DFT results

| Formula | Symmetry | Case | Theory | Remark | Result |
|---|---|---|---|---|---|
| Ca8PtIn2 | C2/m, #12 | - | r²SCAN | - | mean density of states in a window of roughly ±0.4 eV centred on EF 0.688 states/eV per atom |
| IrRhPt4Al8 | P2/m, #10 | - | HSEsol | - | mean density of states in a window of roughly ±0.4 eV centred on EF 0.114 states/eV per atom; formation energy referenced to the R-3m phases of RhPt2Al4 and IrPt2Al4 0.235 meV atom⁻¹ |
| Sc3GeN2 | P63/mmc, #194 | O(N) defect, 1 in 12 | r²SCAN | - | mean density of states in a window of roughly ±0.4 eV centred on EF 0.219 states/eV per atom |
| Mn8InCo15Si8 | F-43m, #216 | - | LDA | - | mean density of states in a window of roughly ±0.4 eV centred on EF 0.598 states/eV per atom; spin polarisation in the vicinity of the Fermi level -0.86 %; largest atomic spin magnetic moment 2.959 Bohr magnetons |
| Hf4NbN4 | I4/m, #87 | neutral Nb(Hf) defect, 36-atom cell | r²SCAN | - | mean density of states in a window of roughly ±0.4 eV centred on EF 0.303 states/eV per atom |
| AgAuIn2Sn2 | P-4m2, #115 | - | PBEsol | doubtful | mean density of states in a window of roughly ±0.4 eV centred on EF 0.355 states/eV per atom |
| TiCr2Pt9 | P4/mmm | Mn substituting for Cr, 1 in 8 | PBEsol | - | mean density of states in a window of roughly ±0.4 eV centred on EF 0.852 states/eV per atom; spin polarisation in the vicinity of the Fermi level 51.22 %; total spin magnetic moment of the cell 23.42 Bohr magnetons; largest atomic spin magnetic moment 3.851 Bohr magnetons |
| TaW4N5 | P-6m2, #187 | neutral Ta(W) defect (site 2 of 2), 40-atom cell | HISS | - | mean density of states in a window of roughly ±0.4 eV centred on EF 0.352 states/eV per atom |
| MgPt2 | I41/amd, #141 | neutral Mg(Pt) defect (next to 4 Mg and 8 Pt), 24-atom cell | r2SCAN+SOC | - | mean density of states in a window of roughly ±0.4 eV centred on EF 0.416 states/eV per atom |
| La4PoTe3 | Pm-3m, #221 | - | r2SCAN+SOC | - | mean density of states in a window of roughly ±0.4 eV centred on EF 0.702 states/eV per atom |
| Pd9NiSn2 | P4/mmm, #123 | Cd(Pd) defect (site 2 of 4), 11.1% Cd | r2SCAN-L | - | mean density of states in a window of roughly ±0.4 eV centred on EF 0.725 states/eV per atom; spin polarisation in the vicinity of the Fermi level -31.64 %; total spin magnetic moment of the cell 1.153 Bohr magnetons; largest atomic spin magnetic moment 0.805 Bohr magnetons |
| Ba4SrB3N6 | Im-3m | Ca substituting for Ba, 1 in 8 | r²SCAN | - | mean density of states in a window of roughly ±0.4 eV centred on EF 0.435 states/eV per atom |
| Ni2AuSn2 | P3m1, #156 | - | PBEsol | - | mean density of states in a window of roughly ±0.4 eV centred on EF 0.395 states/eV per atom |
| InSb4Te7 | P-3m1 | neutral In-on-Sb antisite (site 1 of 2), 36-atom cell | LDA | - | mean density of states in a window of roughly ±0.4 eV centred on EF 0.248 states/eV per atom |
| Ti6Ga2C | Fm-3m, #225 | Zn(Ga) defect, 1 in 8 | HSE06 | - | mean density of states in a window of roughly ±0.4 eV centred on EF 0.620 states/eV per atom; spin polarisation in the vicinity of the Fermi level -9.42 %; total spin magnetic moment of the cell 13.87 Bohr magnetons; largest atomic spin magnetic moment 0.356 Bohr magnetons |
| SrPd6Si4 | P-6m2 | - | r²SCAN | - | mean density of states in a window of roughly ±0.4 eV centred on EF 0.358 states/eV per atom |
| Pt2Al3 | P-3m1 | Si substituting for Pt, 1 in 18 | r2SCAN+rVV10 | - | mean density of states in a window of roughly ±0.4 eV centred on EF 0.161 states/eV per atom |
| BaAgO2 | P4/mmm, #123 | neutral V(Ba) defect, 32-atom cell | WC | - | mean density of states in a window of roughly ±0.4 eV centred on EF 0.665 states/eV per atom |
| orthorhombic RuB2 | - | Sb(Ru) defect, 1 in 8 | LDA | - | mean density of states in a window of roughly ±0.4 eV centred on EF 0.328 states/eV per atom |
| YRh2Sn | P63/mmc, #194 | - | r2SCAN+SOC | - | mean density of states in a window of roughly ±0.4 eV centred on EF 0.707 states/eV per atom |
| Ba2CaTaO6 | C2/m, #12 | neutral V(Ba) defect, 30-atom cell | r2SCAN+SOC | - | mean density of states in a window of roughly ±0.4 eV centred on EF 0.923 states/eV per atom |
| TaWN | P31m, #157 | neutral V(N) defect (site 1 of 2), 27-atom cell | optB88-vdW | - | mean density of states in a window of roughly ±0.4 eV centred on EF 0.503 states/eV per atom |
| Ru5Rh7 | P2/m | Au substituting for Rh (next to 5 Rh and 7 Ru), 1 in 14 | HSE06 | - | mean density of states in a window of roughly ±0.4 eV centred on EF 0.739 states/eV per atom |
| FeCd6 | Cmcm, #63 | - | LAK | - | mean density of states in a window of roughly ±0.4 eV centred on EF 0.415 states/eV per atom; spin polarisation in the vicinity of the Fermi level -39.37 %; largest atomic spin magnetic moment 2.914 Bohr magnetons |
| Ag3AsO4 | P-43n, #218 | Hg(Ag) defect, 1 in 12 | PBEsol | - | mean density of states in a window of roughly ±0.4 eV centred on EF 0.070 states/eV per atom |
| MgPd3Au3 | P63/m | Cu substituting for Pd, 1 in 12 | r2SCAN+SOC | - | mean density of states in a window of roughly ±0.4 eV centred on EF 0.321 states/eV per atom |
| TiCu6GeSe8 | I-4m2 | - | HSE06 | - | mean density of states in a window of roughly ±0.4 eV centred on EF 0.471 states/eV per atom |
| Nb3W | R-3m | - | r2SCAN+SOC | - | mean density of states in a window of roughly ±0.4 eV centred on EF 1.086 states/eV per atom |
| Nb14WFe | P4/mmm, #123 | - | PBEsol | - | mean density of states in a window of roughly ±0.4 eV centred on EF 1.136 states/eV per atom |
| V2MoRu | P4/mmm, #123 | neutral vanadium-on-Ru antisite defect, 32-atom cell | r²SCAN | - | mean density of states in a window of roughly ±0.4 eV centred on EF 0.576 states/eV per atom |
| Ba2SrSn2Sb4 | C2/m | Si substituting for Sb (7-fold site), 1 in 16 | r²SCAN | - | mean density of states in a window of roughly ±0.4 eV centred on EF 0.238 states/eV per atom |
| Zr2PbO2 | I4/mmm, #139 | - | PBEsol | - | mean density of states in a window of roughly ±0.4 eV centred on EF 0.461 states/eV per atom |